First-principles data

* K$_3$HgZn$_2$F$_9$ (P$\bar{3}$m1, No. 164): r2SCAN shifted to the HSE06 gap n$_∞$ 1.52, electronic contribution to the dielectric constant 2.30, optical constant n at 589 nm 1.53, optical birefringence (λ → ∞) 0.007, Δn at 589 nm 0.007, reciprocal dispersive power 55